crystal	theory	remark	electron Schottky barrier [eV]	hole Schottky barrier [eV]
Pd(111)/single-layer MoS₂ junction	r2SCAN+rVV10 with HSE06 band edges	this method failed a lab check: a barrier's change between two contacts, against spectra	0.918	1.16
cubic Ca(110)/orthorhombic CaNb₂O₄(100) Schottky contact	r2SCAN+rVV10 with HSE06 band edges	this method failed a lab check: a barrier's change between two metals on one substrate	1.18	0.917